Calculated properties

[DD-RSH-CAM] Al8As7Sb (space group F-43m), Ag replacing Al (AgAl), ordered alloy, 16e, As×4 at 2.48 Å on average (remark: may be too deep): emission FWHM at 300 K for electron capture in charge state -1 = 0.20 eV
[HSE06//r2SCAN+rVV10] initially bare rutile TiO2(110) surface at HBr coverage of 7.8 nm⁻², cell area 1.15 nm² (remark: a rebuilt layer, which a real surface needn't reach; sensitive to the slab's thickness): vacuum-referenced VBM of the slab's upper half = -7.92 eV, LUMO energy of the top half of the slab with respect to the vacuum level = -6.15 eV
[DFT (r2SCAN)] amorphous Sc2O3 with one added Rh atom, averaged over the lowest-energy site in each cell (remark: not checked against measurements; a learned potential made the glass): (2+/3+) charge transition level above the VBM = 1.54 eV, (+/2+) charge transition level above the VBM = 1.83 eV, (0/+) charge transition level above the VBM = 2.73 eV, acceptor ionization energy (−/0) = 2.78 eV
[hybrid DFT (HSE06)] sapphire (Al2O3), interstitial Mo (Mo_i), charge +1, spin 1/2, about Ci symmetry, nucleus: Al with 6 O at 1.84 to 1.97 Å, 3.69 Å from the atom with the most spin, mean of 2 alike (remark: the isotropic part lacks core polarization): aluminum-27 A-tensor principal value closest to zero = 8.00 MHz, intermediate-magnitude principal value of the ²⁷Al hyperfine tensor = 8.08 MHz, ²⁷Al principal hyperfine constant A_ii (largest in magnitude) = 10.5 MHz
[DFT (r2SCAN)] a Ga dangling bond (backed by three N) with Si in place of the Ga near the interface of Si3N4 on the polar faces of Al0.25Ga0.75N, 0.6 Å into the Al0.25Ga0.75N from interface 1, the metal face, (0001), of Al0.25Ga0.75N against Si3N4 (remark: one site in one model; shallow levels aren't counted; the defect moves or rebonds away from this site): equilibrium charge state with E_F = E_VBM of Al0.25Ga0.75N = 2 e, q(E_F = E_CBM), Al0.25Ga0.75N = 0.00 e
[DD-RSH-CAM] zinc blende AlP (space group F-43m), Li replacing Al (LiAl): nearest-neighbour Li–P distance, charge state +1 = 2.54 angstrom, Li displacement from the ideal lattice site, charge state +1 = 0.08 angstrom, nearest-neighbour Li–P distance, charge state 0 = 2.40 angstrom, Li displacement from the ideal lattice site, charge state 0 = 0.07 angstrom, nearest-neighbour Li–P distance, charge state -1 = 2.36 angstrom, Li displacement from the ideal lattice site, charge state -1 = 0.04 angstrom
[r2SCAN+rVV10//rev-vdW-DF2] CH3CH(CH3)O adsorbed on the (131) surface of C54-phase TiSi2 with mixed Si/Ti termination (lattice parameters a < b < c) (remark: the same calculation in rev-vdW-DF2 missed its lab check): E_form (ref. CH4(g), H2O(g), H2(g)) = 0.38 eV
[r2SCAN with HSE06 band edges] InAl3P4 (indium aluminum phosphide) (space group P-43m), interstitial B (B_i), alloy with an ordered atomic arrangement (remark: a lower state may be missing; the host's gap may be too narrow): (0/+) charge transition level above the VBM = 1.71 eV, donor ionization energy (0/+) = 0.70 eV, acceptor ionization energy (−/0) = 2.02 eV, (−/0) charge transition level below the CBM = 0.38 eV
[PBE0-D3(BJ)/SMD//B3LYP-D4] aqueous Hf(OH)3-OHf(OH)3 + HF2⁻ reaction (Hf–O cleavage, HfO2 cluster model), 4 added explicit waters, c(etchant) = 1 mol/L, via initial addition of the new group to the metal (remark: this method missed its lab check; the metal has fewer neighbors than in many solids, so may react far more easily than its film; the metal may hold too few waters; ωB97M-V's barriers on metals are below measured ones; forms with a further bridge, which can be much lower, were left out): Gibbs free energy barrier at 25 °C (largest rise from the reactants or any preceding minimum) = 54.7 kJ mol⁻¹, log10 of the pseudo-first-order Eyring rate constant per bond in s⁻¹ at 25 °C and 1 mol/L etchant = 3.2
[r2SCAN+rVV10] single-layer Ga2Te3 with an α-In2Se3-type structure, polar start, lower cation fourfold and upper cation sixfold coordinated, relaxed (remark: not checked against measurements; the polar form is unstable; another form is lower than the polar one): d_min(Ga–Te) for Ga with CN = 4 = 2.55 angstrom, largest Ga-Te separation within the 4-atom coordination shell of Ga = 2.67 angstrom, d_min(Ga–Te) for Ga with CN = 6 = 2.74 angstrom, largest Ga-Te separation within the 6-atom coordination shell of Ga = 2.92 angstrom
[r2SCAN-D4//ωB97X-D3(BJ)] Cl + Pt(CH3)2(CO)2 → HCl + Pt(CH2)(CH3)(CO)2 (abstraction, gas phase) (remark: the same calculation in ωB97M-V missed its lab check on transition metals' reaction enthalpies): ΔH_rxn at 298 K = -40.9 kJ mol⁻¹
[LAK on r2SCAN geometries] amorphous multicomponent oxide with In, Ga and Zn cations in a mole ratio of 1:3:2, O atom (bonded to 2 In and 1 Ga; 3.54 Å from the defect) at interstitial H (charge +1; as a hydroxyl; nearest metals Ga at 2.4 Å, Ga at 2.5 Å, Ga at 2.5 Å, Zn at 2.6 Å and In at 3.1 Å) (remark: such values missed their lab check; a learned potential made the glass): ¹⁷O quadrupole coupling constant (C_Q) = 4.46 MHz